Relaxed structures from a DFT study of C on O's site next to La on Hf's site in HfO2 (P21/c)

They can include metastable forms and reference structures, such as a clean host or a free molecule. Learned potentials proposed many of the starting structures, and made any amorphous part.

A periodic cell (CHf47LaO95, charge -3), relaxed in HSE06:
144
Lattice="-4.2489 10.3633 -5.2169 4.2489 10.3633 5.2169 11.0918 -5.1816 -5.2374" pbc="T T T"
Hf 7.806 5.366 -8.932
O 6.316 6.357 -7.801
O 6.654 3.793 -7.73
O 6.705 9.107 -7.558
O 8.466 0.91 -7.055
O 3.387 6.065 -7.06
O 8.596 6.106 -7.048
O 8.518 11.265 -6.993
Hf 5.105 4.963 -6.752
Hf 5.069 10.184 -6.74
Hf 7.316 2.366 -6.316
Hf 2.2 7.559 -6.325
Hf 7.323 7.55 -6.299
O 8.848 -1.652 -6.241
O 3.902 3.442 -6.056
O 8.994 3.516 -6.02
O -1.188 8.615 -6.029
O 3.915 8.637 -6.042
O 9.039 8.649 -6.019
O 5.715 1.277 -5.352
O 10.774 1.412 -5.377
O 0.631 6.429 -5.35
O 5.72 6.452 -5.31
O 10.858 6.451 -5.342
O 0.636 11.598 -5.325
O 5.731 11.638 -5.329
O 10.864 11.598 -5.331
O 6.195 3.95 -5.12
O 1.115 9.094 -5.108
O 6.194 9.109 -5.056
O 7.997 1.79 -4.396
O 2.931 6.913 -4.445
O 8.046 6.906 -4.415
O -2.103 12.035 -4.413
O 2.912 12.113 -4.381
O 8.025 12.1 -4.407
Hf 4.645 2.811 -4.155
Hf 9.769 8.003 -4.155
La 9.751 -2.434 -4.136
Hf 9.77 2.811 -4.149
Hf -0.435 7.965 -4.136
Hf 4.647 7.989 -4.136
Hf -0.468 13.171 -4.132
Hf 4.64 13.163 -4.149
Hf 9.771 13.158 -4.136
Hf 11.95 0.171 -3.761
Hf 6.842 0.248 -3.684
Hf 1.76 5.383 -3.724
Hf 6.856 5.405 -3.702
Hf 11.996 5.402 -3.711
Hf 1.755 10.573 -3.697
Hf 6.856 10.58 -3.702
Hf 12.012 10.573 -3.695
Hf 6.825 15.722 -3.717
O 3.504 4.339 -3.457
O 8.529 -0.682 -3.351
O 8.577 4.341 -3.431
O -1.602 9.45 -3.393
O 3.482 9.509 -3.428
O 8.553 9.489 -3.431
O 3.493 14.706 -3.444
O 8.605 14.699 -3.44
O 10.412 6.512 -2.755
O 5.266 1.358 -2.724
O 10.401 1.363 -2.716
O 0.722 3.829 -2.657
O 0.23 6.513 -2.74
O 5.294 6.531 -2.723
O 0.217 11.701 -2.72
O 5.287 11.692 -2.731
O 10.384 11.676 -2.739
O 5.296 16.868 -2.724
O 10.835 9.04 -2.557
O 5.779 -1.341 -2.513
O 5.789 3.855 -2.512
O 10.901 3.857 -2.517
O 0.699 9.02 -2.498
O 5.77 9.031 -2.48
O 0.701 14.211 -2.491
O 5.77 14.182 -2.524
O 2.507 0.813 -1.826
O 7.57 6.04 -1.809
O 12.737 6.034 -1.827
O 2.533 6.058 -1.85
O 2.492 11.21 -1.793
O 7.591 11.219 -1.806
O 2.496 16.39 -1.794
O 7.55 0.898 -1.743
Hf 4.198 -0.214 -1.539
Hf -0.833 4.932 -1.509
Hf 4.219 4.967 -1.538
Hf 9.304 4.96 -1.544
Hf -0.863 10.145 -1.505
Hf 4.211 10.142 -1.517
Hf 9.321 10.155 -1.543
Hf -0.9 15.336 -1.524
Hf 4.217 15.324 -1.541
Hf 11.514 7.557 -1.153
Hf 6.402 2.394 -1.078
Hf 11.567 2.369 -1.113
Hf 1.302 2.469 -1.075
Hf 1.321 7.522 -1.085
Hf 6.424 7.563 -1.082
Hf 1.326 12.741 -1.089
Hf 6.429 12.733 -1.101
Hf 1.326 17.911 -1.072
O 3.147 3.401 -0.857
O 3.068 13.788 -0.855
O 8.143 3.456 -0.812
O 13.282 3.462 -0.812
O 3.049 8.632 -0.818
O 8.133 8.642 -0.828
O -0.087 1.074 -0.155
O 9.798 6.418 -0.162
O 4.861 6.43 -0.115
O 4.877 11.614 -0.13
C 0.329 3.999 -0.005
O 5.371 14.295 0.039
O 5.376 3.94 0.121
O 10.46 3.919 0.083
O 0.256 9.141 0.114
O 5.339 9.106 0.119
O 10.424 9.132 0.084
O 0.26 14.279 0.111
O 0.272 19.377 0.142
O 12.022 6.86 0.691
O 2.078 6.891 0.773
O 7.142 6.934 0.821
O 2.071 12.086 0.8
O 7.168 12.101 0.797
O 2.093 17.254 0.797
Hf 3.772 7.973 1.075
Hf 8.905 7.974 1.056
Hf 3.801 13.17 1.062
Hf 6.001 5.399 1.525
Hf 6.011 10.586 1.541
O 2.636 14.689 1.725
O 2.658 4.328 1.816
O 2.613 9.481 1.784
O 7.734 9.493 1.772
O 4.447 6.52 2.502
O 4.418 11.692 2.466
O 4.926 9.015 2.723
Hf 3.38 10.129 3.686

A periodic cell (CHf47LaO95, charge -2, net moment 1 μB), relaxed in HSE06:
144
Lattice="-4.2489 10.3633 -5.2169 4.2489 10.3633 5.2169 11.0918 -5.1816 -5.2374" pbc="T T T"
Hf 7.757 5.466 -8.909
O 6.143 6.527 -7.906
O 6.631 3.843 -7.652
O 6.643 9.022 -7.738
O 8.481 0.883 -7.052
O 3.351 6.052 -7.033
O 8.494 6.06 -6.976
O 8.448 11.184 -7.035
Hf 5.069 10.141 -6.764
Hf 5.084 4.963 -6.748
Hf 7.295 2.376 -6.318
Hf 2.182 7.556 -6.311
Hf 7.288 7.555 -6.306
O -1.124 8.57 -6.086
O 9.017 -1.708 -6.033
O 3.905 3.46 -6.029
O 9.007 3.461 -6.036
O 3.912 8.624 -6.045
O 9.013 8.633 -6.038
O 10.835 1.288 -5.358
O 10.857 6.431 -5.351
O 5.724 1.265 -5.34
O 0.64 6.422 -5.336
O 5.718 6.432 -5.325
O 10.844 11.527 -5.336
O 0.642 11.616 -5.335
O 5.674 11.595 -5.338
O 10.974 -3.706 -5.21
O 6.206 3.927 -5.09
O 1.121 9.109 -5.106
O 6.212 9.1 -5.133
O 8.032 1.725 -4.418
O 2.929 6.917 -4.413
O 8.005 6.924 -4.408
O 7.977 12.028 -4.404
O -2.072 12.083 -4.423
O 2.917 12.112 -4.401
Hf 9.759 2.803 -4.154
Hf -0.476 7.993 -4.151
Hf 9.779 -2.352 -4.139
Hf 4.647 2.813 -4.138
Hf 4.649 7.983 -4.149
Hf 9.747 7.987 -4.148
Hf -0.421 13.18 -4.124
Hf 4.651 13.169 -4.147
Hf 9.753 13.153 -4.133
Hf 11.963 5.4 -3.753
Hf 6.856 0.227 -3.7
Hf 11.997 0.229 -3.719
Hf 1.754 5.402 -3.696
Hf 6.866 5.394 -3.699
Hf 1.76 10.576 -3.698
Hf 6.848 10.557 -3.705
Hf 11.986 10.576 -3.73
Hf 6.879 15.759 -3.709
O 3.501 9.524 -3.458
O 3.497 14.693 -3.451
O 8.568 -0.852 -3.428
O 3.482 4.326 -3.425
O 8.573 4.31 -3.434
O -1.593 9.508 -3.396
O 8.58 9.487 -3.416
O 8.567 14.666 -3.405
O 10.396 1.314 -2.752
O 10.279 6.523 -2.766
O 5.307 1.348 -2.725
O 0.194 6.54 -2.728
O 5.298 6.519 -2.729
O 0.211 11.705 -2.711
O 5.301 11.697 -2.732
O 10.422 11.673 -2.722
O 5.304 16.882 -2.734
O 5.799 -1.338 -2.503
O 10.875 3.832 -2.532
O 0.688 3.915 -2.483
O 5.78 3.851 -2.497
O 0.705 9.037 -2.502
O 5.785 9.008 -2.526
O 10.894 9.033 -2.518
O 0.687 14.209 -2.495
O 5.789 14.205 -2.512
O 12.521 6.112 -1.915
O 2.52 0.857 -1.801
O 7.595 0.858 -1.8
O 2.504 6.048 -1.816
O 7.584 6.018 -1.79
O 2.502 11.211 -1.801
O 7.595 11.209 -1.797
O 2.508 16.358 -1.817
Hf 4.222 -0.22 -1.528
Hf -0.894 4.982 -1.519
Hf 4.235 4.989 -1.533
Hf 9.339 4.973 -1.55
Hf -0.892 10.137 -1.524
Hf 4.227 10.146 -1.544
Hf 9.325 10.158 -1.54
Hf -0.897 15.319 -1.522
Hf 4.223 15.332 -1.543
Hf 11.513 2.332 -1.084
Hf 1.387 2.418 -1.085
Hf 6.441 2.384 -1.089
Hf 1.33 7.562 -1.1
Hf 6.443 7.562 -1.099
Hf 11.514 7.59 -1.101
Hf 1.337 12.735 -1.083
Hf 6.44 12.737 -1.098
Hf 1.309 17.933 -1.11
O 3.084 8.594 -0.881
O 13.168 3.305 -0.758
O 8.169 3.441 -0.834
O 3.09 3.481 -0.81
O 8.173 8.618 -0.831
O 3.069 13.806 -0.838
O 4.886 6.441 -0.122
O 9.981 6.448 -0.118
O 4.881 11.618 -0.142
O 5.371 9.126 0.04
O 5.383 3.938 0.107
O 10.451 3.931 0.096
O 0.249 3.999 0.104
O 0.216 9.094 0.082
O 10.45 9.131 0.107
O 0.254 14.243 0.117
O 5.366 14.287 0.106
C 0.358 19.413 0.217
O 2.078 6.884 0.777
O 7.171 6.933 0.811
O 12.323 6.883 0.767
O 2.091 12.086 0.791
O 7.193 12.097 0.785
O 2.103 17.227 0.783
Hf 3.802 7.999 1.051
Hf 8.897 7.992 1.079
Hf 3.803 13.188 1.07
Hf 6.014 5.407 1.529
Hf 6.023 10.576 1.498
O 2.55 9.458 1.63
O 2.618 4.304 1.793
O 7.781 9.544 1.76
O 2.618 14.67 1.805
O 4.59 11.83 2.432
O 4.409 6.491 2.49
O 5.05 8.944 2.562
La 3.356 10.194 3.782

A periodic cell (CHf47LaO95, net moment 1 μB), relaxed in HSE06:
144
Lattice="-4.2489 10.3633 -5.2169 4.2489 10.3633 5.2169 11.0918 -5.1816 -5.2374" pbc="T T T"
La 7.697 5.225 -9.089
O 6.058 6.561 -7.903
O 6.674 9.044 -7.75
O 6.506 3.692 -7.618
O 8.5 0.883 -7.049
O 3.325 6.027 -7.02
O 8.498 11.291 -7.042
O 8.51 6.056 -6.944
Hf 5.071 10.113 -6.773
Hf 5.066 4.975 -6.722
Hf 7.313 2.335 -6.255
Hf 7.3 7.525 -6.34
Hf 2.184 7.555 -6.317
O 8.988 -1.682 -6.044
O 3.904 3.463 -6.008
O 9.006 3.454 -6.011
O 3.903 8.617 -6.044
O -1.335 8.728 -5.97
O 9.003 8.665 -6.03
O 10.8 -3.756 -5.539
O 0.613 6.433 -5.351
O 5.704 11.614 -5.389
C 10.543 14.125 -5.43
O 5.732 1.234 -5.304
O 10.851 1.282 -5.347
O 5.729 6.427 -5.315
O 10.862 6.453 -5.334
O 10.82 11.545 -5.301
O 0.621 11.618 -5.325
O 6.218 3.921 -5.071
O 1.073 9.096 -5.129
O 6.198 9.1 -5.136
O 7.941 12.048 -4.475
O -2.161 12.239 -4.467
O 8.051 1.705 -4.382
O 2.916 6.92 -4.419
O 8.019 6.929 -4.401
O 2.924 12.099 -4.409
Hf 9.782 -2.373 -4.167
Hf 4.642 13.168 -4.152
Hf 4.659 2.813 -4.126
Hf 9.77 2.805 -4.149
Hf -0.439 7.957 -4.135
Hf 4.645 7.979 -4.15
Hf 9.746 7.989 -4.147
Hf -0.454 13.189 -4.139
Hf 9.613 12.982 -3.897
Hf 11.944 5.417 -3.75
Hf 6.854 0.199 -3.678
Hf 12 0.229 -3.722
Hf 1.768 5.397 -3.701
Hf 6.881 5.396 -3.699
Hf 6.831 10.525 -3.71
Hf 1.745 10.568 -3.689
Hf 11.992 10.556 -3.716
Hf 6.875 15.759 -3.707
O 3.499 9.519 -3.453
O 8.579 -0.885 -3.429
O 3.487 4.326 -3.429
O 8.614 4.324 -3.425
O 8.58 9.494 -3.414
O 8.524 14.619 -3.386
O 3.482 14.695 -3.44
O -1.444 9.446 -3.33
O 5.316 11.688 -2.762
O 5.293 1.334 -2.706
O 10.417 1.334 -2.727
O 0.193 6.519 -2.725
O 5.311 6.524 -2.726
O 10.381 6.509 -2.741
O 10.432 11.574 -2.662
O 0.201 11.715 -2.709
O 5.294 16.878 -2.737
O 5.772 -1.341 -2.497
O 5.794 3.847 -2.493
O 10.933 3.837 -2.509
O 0.676 3.882 -2.524
O 0.793 9.025 -2.479
O 5.791 9.02 -2.52
O 10.89 9.004 -2.51
O 0.68 14.233 -2.486
O 5.771 14.201 -2.524
O 12.667 6.052 -1.854
O 7.646 11.261 -1.851
O 7.598 0.844 -1.799
O 2.488 0.883 -1.825
O 7.605 6.03 -1.791
O 2.51 6.057 -1.821
O 2.509 11.239 -1.811
O 2.499 16.429 -1.805
Hf 4.218 10.156 -1.551
Hf 4.23 15.334 -1.553
Hf 4.196 -0.207 -1.516
Hf -0.889 4.981 -1.52
Hf 4.249 4.993 -1.539
Hf 9.338 4.969 -1.538
Hf -0.89 10.147 -1.5
Hf 9.326 10.118 -1.513
Hf -0.903 15.319 -1.511
Hf 11.485 2.329 -1.119
Hf 6.439 2.372 -1.084
Hf 1.383 2.452 -1.111
Hf 1.347 7.563 -1.095
Hf 6.435 7.553 -1.095
Hf 11.54 7.567 -1.091
Hf 1.322 12.743 -1.094
Hf 6.451 12.743 -1.115
Hf 1.284 17.892 -1.119
O 8.178 3.442 -0.828
O 3.1 3.506 -0.838
O 13.552 3.465 -0.785
O 3.082 8.627 -0.832
O 8.145 8.628 -0.808
O 3.046 13.837 -0.839
O 4.894 11.63 -0.171
O 4.871 6.448 -0.109
O 9.977 6.432 -0.121
O 5.384 3.941 0.107
O 10.499 3.915 0.081
O 0.246 3.983 0.092
O 0.231 9.114 0.11
O 5.375 9.118 0.064
O 10.456 9.091 0.111
O 0.25 14.257 0.12
O 5.367 14.301 0.078
O 2.077 6.923 0.802
O 7.167 6.913 0.806
O 12.304 6.887 0.778
O 2.086 12.092 0.797
O 7.203 12.082 0.771
O 2.001 17.327 0.802
Hf 3.795 13.209 1.026
Hf 3.8 8.003 1.061
Hf 8.895 7.971 1.08
Hf 5.999 5.397 1.517
Hf 6.051 10.572 1.462
O 2.589 9.519 1.718
O 2.634 4.359 1.799
O 7.745 9.493 1.802
O 2.63 14.697 1.78
O 4.51 11.754 2.374
O 4.433 6.533 2.503
O 4.952 9.055 2.632
Hf 3.395 10.382 3.447

A periodic cell (CHf47LaO95, charge +1, net moment 2 μB), relaxed in HSE06:
144
Lattice="-4.2489 10.3633 -5.2169 4.2489 10.3633 5.2169 11.0918 -5.1816 -5.2374" pbc="T T T"
Hf 7.676 5.288 -8.951
O 6.182 6.491 -7.945
O 6.662 3.863 -7.749
O 6.639 9.036 -7.744
O 8.681 6.34 -7.423
O 8.461 0.928 -7.069
O 3.368 6.024 -7.027
O 8.444 11.293 -7.011
Hf 5.067 4.956 -6.746
Hf 5.078 10.156 -6.75
Hf 7.329 7.566 -6.36
Hf 7.281 2.399 -6.308
Hf 2.222 7.526 -6.303
O 9.041 -1.702 -6.029
O 3.914 3.422 -6.033
O 8.947 3.577 -5.993
O -1.16 8.607 -6.034
O 3.927 8.634 -6.038
O 9.005 8.689 -6.022
O 10.824 1.278 -5.361
O 5.76 6.438 -5.361
O 0.803 11.492 -5.381
O 10.866 -3.877 -5.318
O 5.736 1.262 -5.339
O 0.644 6.416 -5.336
O 10.85 6.447 -5.337
O 5.728 11.613 -5.332
O 10.84 11.63 -5.35
O 6.206 3.925 -5.134
O 1.148 9.033 -5.094
O 6.247 9.094 -5.131
O 8.111 6.798 -4.558
O 8.057 1.718 -4.46
O 2.965 6.896 -4.432
O 2.971 12.093 -4.411
O 8.027 12.083 -4.418
Hf 9.753 2.842 -4.155
Hf 4.695 7.965 -4.155
Hf 9.768 7.983 -4.158
Hf 9.727 13.149 -4.16
Hf 9.743 -2.375 -4.128
Hf 4.642 2.789 -4.131
Hf -0.467 7.96 -4.133
La -0.61 13.022 -4.069
Hf 4.663 13.17 -4.127
Hf 6.883 0.233 -3.719
Hf 11.95 0.283 -3.681
Hf 1.776 5.415 -3.726
Hf 6.874 5.382 -3.724
Hf 11.981 5.406 -3.713
Hf 1.849 10.55 -3.694
Hf 6.874 10.564 -3.7
Hf 11.945 10.583 -3.732
Hf 6.869 15.758 -3.71
O 3.492 4.339 -3.466
O 8.591 -0.858 -3.433
O 8.567 4.288 -3.388
O 3.529 9.464 -3.421
O 8.576 9.458 -3.402
O 3.475 14.672 -3.421
O 8.596 14.678 -3.423
O -1.69 9.387 -3.339
O 5.291 1.305 -2.733
O 10.38 1.373 -2.725
O 0.18 6.512 -2.733
O 5.312 6.486 -2.738
O 10.431 6.528 -2.731
O 5.331 11.69 -2.724
O 10.39 11.709 -2.734
O 5.313 16.874 -2.734
O 0.588 3.926 -2.57
O 0.356 11.549 -2.606
O 5.829 -1.365 -2.507
O 5.784 3.823 -2.541
O 10.902 3.876 -2.52
O 0.673 9 -2.501
O 5.816 8.999 -2.512
O 10.898 9.043 -2.494
O 5.794 14.203 -2.502
O 0.705 14.262 -2.407
O 7.642 6.09 -1.863
O 7.624 0.877 -1.836
O 2.493 6.053 -1.821
O 12.754 6.091 -1.831
O 7.606 11.216 -1.788
O 2.617 11.268 -1.818
O 2.518 16.426 -1.834
Hf 4.381 -0.311 -1.496
O 2.461 0.79 -1.481
Hf 4.211 4.943 -1.548
Hf -0.966 5.043 -1.548
Hf 9.334 4.978 -1.533
Hf -0.861 10.149 -1.545
Hf 4.25 10.138 -1.537
Hf 9.324 10.142 -1.524
Hf 4.224 15.337 -1.548
Hf -0.915 15.365 -1.513
Hf 1.126 2.577 -1.202
Hf 6.464 2.392 -1.091
Hf 11.512 2.399 -1.092
Hf 6.439 7.528 -1.098
Hf 1.333 7.558 -1.096
Hf 11.551 7.575 -1.1
Hf 1.348 12.727 -1.084
Hf 6.436 12.736 -1.084
Hf 1.348 17.907 -1.104
O 2.91 3.432 -0.99
O 8.181 3.472 -0.804
O 13.235 3.492 -0.815
O 3.051 8.646 -0.81
O 8.137 8.653 -0.779
O 3.054 13.839 -0.803
C 2.313 0.761 -0.17
O 4.846 6.448 -0.126
O 9.987 6.455 -0.123
O 4.886 11.599 -0.112
O 5.372 3.954 0.027
O 0.265 3.925 0.113
O 10.472 3.942 0.106
O 0.232 9.121 0.1
O 5.365 9.102 0.106
O 10.458 9.111 0.109
O 0.222 14.281 0.141
O 5.366 14.278 0.099
O 0.196 19.436 0.082
O 7.176 6.882 0.786
O 12.296 6.907 0.796
O 2.031 6.959 0.811
O 2.087 12.07 0.79
O 2.068 17.238 0.769
O 7.15 12.081 0.892
Hf 3.763 13.197 1.041
Hf 3.771 7.976 1.076
Hf 8.879 7.981 1.073
Hf 5.982 5.362 1.51
Hf 5.973 10.514 1.463
O 2.628 9.513 1.816
O 2.558 14.674 1.802
O 2.543 4.467 1.851
O 7.717 9.521 1.855
O 4.444 6.543 2.495
O 4.513 11.727 2.489
O 4.94 9.063 2.72
Hf 3.333 10.14 3.696

A periodic cell (CHf47LaO95, charge +3), relaxed in HSE06:
144
Lattice="-4.2489 10.3633 -5.2169 4.2489 10.3633 5.2169 11.0918 -5.1816 -5.2374" pbc="T T T"
Hf 7.664 5.226 -8.886
O 6.173 6.468 -7.926
O 6.64 3.848 -7.728
O 6.645 9.027 -7.748
O 8.705 6.373 -7.49
O 8.488 0.964 -7.101
O 3.36 6.019 -7.021
O 8.435 11.287 -7.016
Hf 5.058 4.961 -6.727
Hf 5.078 10.155 -6.745
Hf 7.321 7.558 -6.36
Hf 7.294 2.406 -6.305
Hf 2.23 7.516 -6.301
O 9.062 -1.709 -6.026
O 3.901 3.427 -6.018
O 3.91 8.644 -6.029
O 8.995 8.676 -6.017
O 8.932 3.623 -5.949
O -1.429 9.17 -5.814
C -2.008 10.321 -5.564
O 5.759 1.268 -5.35
O 10.827 1.288 -5.357
O 0.762 11.499 -5.382
O 10.825 11.613 -5.366
O 11.052 -3.864 -5.265
O 0.607 6.446 -5.33
O 5.752 6.442 -5.348
O 10.864 6.455 -5.335
O 5.71 11.614 -5.33
O 1.042 9.014 -5.162
O 6.202 3.928 -5.128
O 6.243 9.085 -5.139
O 8.132 6.764 -4.588
O 8.094 1.71 -4.481
O 2.949 6.899 -4.428
O 2.959 12.095 -4.415
O 8.014 12.068 -4.433
Hf 4.694 7.962 -4.153
Hf 9.771 7.98 -4.156
Hf 9.775 -2.39 -4.127
Hf 4.647 2.802 -4.15
Hf 9.767 2.859 -4.147
Hf 9.683 13.141 -4.143
Hf 4.661 13.176 -4.116
Hf -0.437 7.928 -4.042
La -0.621 13.011 -4.047
Hf 6.95 0.228 -3.767
Hf 11.936 0.285 -3.682
Hf 1.787 5.406 -3.728
Hf 6.885 5.383 -3.721
Hf 11.994 5.414 -3.712
Hf 1.848 10.553 -3.697
Hf 6.866 10.555 -3.702
Hf 11.96 10.583 -3.739
Hf 6.874 15.761 -3.711
O 3.485 4.327 -3.457
O 8.626 -0.863 -3.446
O 8.557 4.268 -3.355
O 8.567 9.439 -3.396
O 3.506 9.453 -3.422
O 3.449 14.671 -3.393
O 8.582 14.666 -3.404
O -1.702 9.319 -3.247
O 5.316 1.301 -2.761
O 10.402 11.704 -2.751
O 10.373 1.376 -2.719
O 0.189 6.513 -2.716
O 5.308 6.476 -2.73
O 10.453 6.532 -2.726
O 5.327 11.689 -2.725
O 5.316 16.881 -2.731
O 5.896 -1.375 -2.55
O 0.578 3.93 -2.581
O 0.353 11.539 -2.615
O 5.78 3.816 -2.535
O 10.91 3.887 -2.519
O 0.688 8.994 -2.5
O 5.803 8.999 -2.52
O 10.915 9.055 -2.506
O 5.779 14.209 -2.5
O 0.688 14.255 -2.426
O 7.666 6.122 -1.885
O 2.558 16.569 -1.863
O 7.605 0.868 -1.842
O 2.486 6.023 -1.806
O 12.792 6.115 -1.837
O 7.615 11.234 -1.806
O 2.617 11.281 -1.839
Hf 4.547 -0.225 -1.631
Hf 4.222 4.944 -1.545
Hf -0.971 5.043 -1.534
Hf 9.342 4.986 -1.533
Hf 4.245 10.143 -1.547
Hf -0.849 10.151 -1.518
Hf 9.33 10.151 -1.539
Hf -0.953 15.334 -1.521
Hf 4.218 15.356 -1.55
O 2.431 0.775 -1.324
Hf 1.143 2.615 -1.232
Hf 6.485 2.419 -1.076
Hf 11.499 2.396 -1.096
Hf 6.444 7.531 -1.106
Hf 1.348 7.55 -1.078
Hf 11.564 7.585 -1.104
Hf 1.35 12.734 -1.086
Hf 6.432 12.735 -1.094
Hf 1.205 17.852 -1.118
O 2.934 3.364 -0.99
O 8.169 3.498 -0.78
O 13.221 3.494 -0.817
O 3.051 8.649 -0.803
O 8.12 8.693 -0.755
O 3.031 13.882 -0.791
O 4.851 6.451 -0.121
O 10.002 6.467 -0.121
O 4.888 11.605 -0.119
O 5.357 3.955 0.037
O 0.278 3.941 0.094
O 10.466 3.944 0.11
O 0.248 9.127 0.101
O 5.363 9.1 0.101
O 10.473 9.111 0.088
O 0.219 14.283 0.135
O 5.366 14.29 0.094
O 0.149 19.409 0.096
O 7.198 6.859 0.75
O 2.094 17.272 0.692
O 12.335 6.884 0.783
O 2.036 6.956 0.818
O 2.106 12.065 0.777
O 7.174 12.041 0.899
Hf 8.891 7.963 1.044
Hf 3.763 13.204 1.03
Hf 3.765 7.975 1.067
Hf 5.972 10.504 1.435
Hf 5.983 5.373 1.501
O 2.529 4.448 1.838
O 2.646 9.516 1.83
O 2.563 14.684 1.806
O 7.703 9.463 1.948
O 4.418 6.527 2.5
O 4.563 11.717 2.487
O 4.954 9.052 2.739
Hf 3.323 10.137 3.698

A periodic cell (CHf47LaO95, charge +2, net moment 1 μB), relaxed in HSE06:
144
Lattice="-4.2489 10.3633 -5.2169 4.2489 10.3633 5.2169 11.0918 -5.1816 -5.2374" pbc="T T T"
Hf 7.694 5.228 -8.936
O 6.187 6.468 -7.945
O 6.646 9.026 -7.751
O 6.645 3.851 -7.734
O 8.711 6.365 -7.487
O 8.492 0.957 -7.097
O 3.369 6.041 -7.028
O 8.443 11.285 -7.025
Hf 5.065 4.962 -6.739
Hf 5.081 10.155 -6.749
Hf 7.329 7.551 -6.372
Hf 7.294 2.401 -6.308
Hf 2.219 7.536 -6.309
O 9.053 -1.702 -6.023
O 3.902 3.435 -6.018
O 3.904 8.659 -6.02
O 8.996 8.679 -6.02
O 8.928 3.616 -5.941
O -1.471 9.096 -5.834
C -1.899 10.412 -5.536
O 10.829 1.278 -5.361
O 5.755 6.444 -5.358
O 0.817 11.533 -5.385
O 10.83 11.613 -5.363
O 11.023 -3.87 -5.291
O 5.751 1.266 -5.347
O 0.61 6.459 -5.342
O 10.857 6.451 -5.341
O 5.715 11.613 -5.332
O 6.202 3.928 -5.129
O 1.044 9.041 -5.139
O 6.245 9.085 -5.138
O 8.132 6.765 -4.59
O 8.084 1.7 -4.477
O 2.948 6.905 -4.432
O 2.986 12.091 -4.414
O 8.019 12.06 -4.437
Hf 4.694 7.965 -4.154
Hf 9.77 7.981 -4.16
Hf 9.778 -2.387 -4.133
Hf 4.646 2.802 -4.143
Hf 9.758 2.849 -4.145
Hf -0.45 7.95 -4.063
La -0.637 12.973 -4.063
Hf 9.689 13.141 -4.141
Hf 4.67 13.181 -4.113
Hf 6.922 0.225 -3.742
Hf 11.948 0.274 -3.692
Hf 1.783 5.414 -3.731
Hf 6.882 5.385 -3.723
Hf 11.988 5.411 -3.714
Hf 1.86 10.558 -3.699
Hf 6.868 10.556 -3.702
Hf 11.962 10.584 -3.738
Hf 6.876 15.765 -3.711
O 3.484 4.332 -3.456
O 8.608 -0.877 -3.434
O 8.551 4.263 -3.354
O 8.567 9.439 -3.397
O 3.513 9.451 -3.412
O 3.452 14.671 -3.392
O 8.576 14.661 -3.401
O -1.725 9.288 -3.232
O 5.306 1.306 -2.751
O 10.381 1.366 -2.726
O 0.188 6.511 -2.727
O 5.308 6.479 -2.734
O 10.444 6.531 -2.731
O 5.334 11.691 -2.722
O 10.403 11.7 -2.747
O 5.32 16.884 -2.736
O 0.591 3.914 -2.58
O 0.359 11.53 -2.616
O 5.852 -1.352 -2.519
O 5.781 3.824 -2.537
O 10.9 3.881 -2.519
O 0.681 8.993 -2.499
O 5.806 9.002 -2.513
O 10.91 9.051 -2.502
O 5.783 14.213 -2.496
O 0.689 14.247 -2.427
O 7.663 6.121 -1.888
O 2.559 16.565 -1.865
O 7.627 0.888 -1.849
O 2.486 6.029 -1.809
O 12.776 6.108 -1.838
O 7.619 11.235 -1.804
O 2.624 11.283 -1.834
Hf 4.455 -0.199 -1.571
O 2.41 0.75 -1.519
Hf 4.216 4.938 -1.54
Hf -0.958 5.032 -1.539
Hf 9.342 4.988 -1.532
Hf -0.856 10.142 -1.523
Hf 4.253 10.143 -1.532
Hf 9.329 10.146 -1.533
Hf -0.938 15.337 -1.527
Hf 4.215 15.359 -1.55
Hf 1.157 2.561 -1.256
Hf 6.493 2.423 -1.084
Hf 11.505 2.391 -1.099
Hf 6.443 7.531 -1.101
Hf 1.345 7.55 -1.082
Hf 11.561 7.581 -1.102
Hf 1.348 12.73 -1.091
Hf 6.434 12.735 -1.087
Hf 1.231 17.878 -1.107
O 2.933 3.367 -0.989
O 8.175 3.509 -0.771
O 13.21 3.496 -0.814
O 3.049 8.653 -0.801
O 8.127 8.681 -0.763
O 3.028 13.881 -0.796
O 4.848 6.451 -0.124
O 10.005 6.463 -0.123
O 4.891 11.61 -0.114
O 5.359 3.957 0.036
O 0.289 3.918 0.088
O 10.474 3.943 0.112
O 0.239 9.12 0.102
O 5.366 9.104 0.117
O 10.469 9.108 0.1
O 0.219 14.28 0.136
O 5.36 14.299 0.092
O 0.128 19.398 0.101
O 7.198 6.852 0.749
O 2.099 17.246 0.7
O 2.038 6.949 0.811
O 12.339 6.88 0.777
O 2.095 12.066 0.774
O 7.165 12.059 0.898
Hf 3.76 13.199 1.027
Hf 3.768 7.98 1.073
Hf 8.885 7.974 1.059
Hf 5.977 5.369 1.501
Hf 5.982 10.512 1.485
O 2.538 4.437 1.835
O 2.621 9.506 1.829
O 2.563 14.674 1.81
O 7.705 9.454 1.914
O 4.425 6.524 2.496
O 4.493 11.72 2.469
O 4.914 9.043 2.728
Hf 3.322 10.135 3.7
